When an O atom (bonded to 2 In and 2 Zn; 3.22 Å from the defect) at interstitial H (charge -1; as H on metal; nearest metals Ga at 1.6 Å, Ga at 2.2 Å, In at 2.2 Å, Ga at 2.8 Å and Zn at 3.0 Å) in amorphous InGaZnO4 (cooled at 270 K/ps) is calculated with r2SCAN (remark: not checked against measurements; a learned potential made the glass; usually not the lowest form at this charge; without the cell's charged background, about 0.2 eV higher per unit of positive charge; with the core hole its sign may differ), the ΔE_B(O 1s, initial state) with respect to the pristine-film O average is -0.41 eV and the ΔE_B(O 1s, initial state) with respect to the same site in the defect-free cell is 0.27 eV.

When the reaction O-H* + Hf(OtBu)4 → O-Hf(OtBu)3* + tBuOH (Hf(OtBu)4 = tetrakis(tert-butoxo)hafnium) at a full inhibitor layer of acetic acid (bound by AcOH + OH* → C2H3O2* + H2O; 3.4 per nm²), less one molecule per cell, on amorphous SiO2 with 4.1 OH per nm² (1.45 nm² cell) is calculated with r2SCAN+rVV10 (remark: an unconfirmed saddle; one patch of a glass that a learned potential made; the slab has a lower form), the reacting H-O distance at the transition state (shorter of two) is 1.13 Å, the longer active H-O distance in the transition state is 1.30 Å, the reacting Hf-O distance at the transition state (shorter of two) is 2.12 Å and the longer active Hf-O distance in the transition state is 2.46 Å.

When the F-vacancy pair (F_O–V_O) in baddeleyite-type hafnium oxide (at O sites with 3 Hf neighbors (average 2.08 Å) and 3 Hf neighbors (average 2.08 Å), spin moment 1 μB in the +2 charge state and 0 μB in the +1 charge state, with the +1 charge state in a metastable structure) is calculated with r2SCAN (remark: the pair isn't bound at some charges; such values missed their lab check), the structural relaxation energy of the q = +2 state from the atomic positions of the q = +1 state is 1.03 eV, the Huang–Rhys S of the final charge state +2 after a vertical transition at the geometry of charge state +1 is 34, the 1D effective phonon energy ħΩ, charge +2, +2/+1 CCD is 24 meV, the structural relaxation energy of the q = +1 state from the atomic positions of the q = +2 state is 0.94 eV, the Huang–Rhys S of the final charge state +1 after a vertical transition at the geometry of charge state +2 is 32 and the 1D effective phonon energy ħΩ, charge +1, +2/+1 CCD is 23 meV.